Calculated properties

We ran vdW-DF2 on W_Ta (site 1 of 3) in a sheet of Ta5S8 (sublattice concentration 1/10) (remark: doubtful: it includes the strain energy of another functional's geometry) and found that its substitution energy is 1.39 eV.
When Mn_Fe (next to 8 Fe) in Fe5Si3 [Im-3m, No. 229] (10% Mn doping) is calculated with DFT (PBEsol), the density of states within about 0.4 eV of the Fermi level is 0.572 states/eV per atom, the spin polarisation near the Fermi level is 33.41 %, the net spin moment of the cell is 6.869 μB and the largest spin moment on one atom is 2.555 μB.
When PdRuF6 [R-3] is calculated with r²SCAN-L, the density of states within about 0.4 eV of the Fermi level is 0.439 states/eV per atom and the largest spin moment on one atom is 1.343 μB.
We ran HSE06 hybrid DFT on the (010) Rh2CoCu2Al5 surface [Amm2, No. 38] (8.3 Å thick) and found that its net moment is 0.14 μB per atom.